Calculated properties

With harmonic transition-state theory on RPBE//rev-vdW-DF2, we obtain for SiH2Cl2* decomposition to SiHCl2* + H* on the Si termination of C49-TiSi2(021) in the a < c < b cell setting (remark: no saddle was found on the path; the reactant is unbound in this method, so this means little) a lg(k_fwd/s⁻¹) at 200 °C of 10.2, a lg(k_fwd/s⁻¹) at 300 °C of 10.6 and a lg(k_fwd/s⁻¹) at 400 °C of 11.0.
With harmonic transition-state theory on rev-vdW-DF2, we obtain for the elementary step MoOCl4* → MoCl4* + O* on β-Mo2N(001) (Mo/N termination) (remark: this method missed its lab check on barriers; it probably has a faster way to split) a lg(k_fwd/s⁻¹) at 200 °C of -2.3, a lg(k_fwd/s⁻¹) at 300 °C of 0.4, a lg(k_fwd/s⁻¹) at 400 °C of 2.3, a base-10 logarithm of the per-site reverse rate constant in s⁻¹ at 300 °C and unit coverages of -1.5 and a log10 of the reaction probability per incident gas molecule at 300 °C of 0.0.
Calculations on the reaction Al(N(CH3)2)Cl* → Al(N(CH3)2)* + Cl* on Al-terminated Al3Ti(110) with harmonic transition-state theory on optB88-vdW//rev-vdW-DF2 (remark: the same calculation in rev-vdW-DF2 missed its lab check on barriers) yield a lg(k_fwd/s⁻¹) at 200 °C of 3.4, a lg(k_fwd/s⁻¹) at 300 °C of 5.1, a lg(k_fwd/s⁻¹) at 400 °C of 6.3 and a base-10 logarithm of the per-site reverse rate constant in s⁻¹ at 300 °C and unit coverages of 13.1.
With harmonic transition-state theory on r²SCAN+rVV10//rev-vdW-DF2, we obtain for the fragmentation of adsorbed SiI3OCH3 into CH3O and SiI3 adspecies on Si-terminated NbSi2(10-12) (remark: the same calculation in rev-vdW-DF2 missed its lab check on barriers; the path may rise further; a lower path, on which other bonds change too, may exist; only an estimate, as no saddle converged; further bonds break past the saddle) a lg(k_fwd/s⁻¹) at 200 °C of 8.7, a lg(k_fwd/s⁻¹) at 300 °C of 9.5, a lg(k_fwd/s⁻¹) at 400 °C of 10.0, a base-10 logarithm of the per-site reverse rate constant in s⁻¹ at 300 °C and unit coverages of -1.7 and a log10 of the reaction probability per incident gas molecule at 300 °C of -2.0.
Calculations on the reaction W(cyclo[CCHCHCHCH])(Cp)* → W(Cp)* + cyclo[CCHCHCHCH]* on W(110) with harmonic transition-state theory on r²SCAN+rVV10//rev-vdW-DF2 (remark: the same calculation in rev-vdW-DF2 missed its lab check on barriers) yield a lg(k_fwd/s⁻¹) at 200 °C of 2.1, a lg(k_fwd/s⁻¹) at 300 °C of 4.0, a lg(k_fwd/s⁻¹) at 400 °C of 5.4 and a base-10 logarithm of the per-site reverse rate constant in s⁻¹ at 300 °C and unit coverages of 7.2.
With harmonic transition-state theory on RPBE//rev-vdW-DF2, we obtain for the reaction Ni(EtCp)* + H* → Ni* + EtCpH* on Ni-terminated δ-Ni2Si(100) (axes b < a < c) (EtCpH: 1-ethylcyclopentadiene) (remark: the saddle is only one stage's, and another may be higher; DFT didn't follow the whole path) a log10 of the forward rate constant in s⁻¹ at 200 °C, per site at unit coverages of 4.4, a log10 of the forward rate constant in s⁻¹ at 300 °C, per site at unit coverages of 5.9, a log10 of the forward rate constant in s⁻¹ at 400 °C, per site at unit coverages of 7.0 and a base-10 logarithm of the per-site reverse rate constant in s⁻¹ at 300 °C and unit coverages of 7.7.
Calculations on the decomposition of chemisorbed or physisorbed CHNH to surface-bound CNH and H on Al/Co-terminated CoAl(110) with harmonic transition-state theory on RPBE//rev-vdW-DF2 yield a lg(k_fwd/s⁻¹) at 200 °C of 3.4, a lg(k_fwd/s⁻¹) at 300 °C of 5.2, a lg(k_fwd/s⁻¹) at 400 °C of 6.4 and a base-10 logarithm of the per-site reverse rate constant in s⁻¹ at 300 °C and unit coverages of 2.2.
With harmonic transition-state theory on rev-vdW-DF2, we obtain for the reaction Al(C2H5)(Cp)* → Al(Cp)* + C2H5* on Al/Sc-terminated Al3Sc(111) (remark: this method missed its lab check on barriers) a lg(k_fwd/s⁻¹) at 200 °C of 5.7, a lg(k_fwd/s⁻¹) at 300 °C of 6.8, a lg(k_fwd/s⁻¹) at 400 °C of 7.6 and a base-10 logarithm of the per-site reverse rate constant in s⁻¹ at 300 °C and unit coverages of 6.6.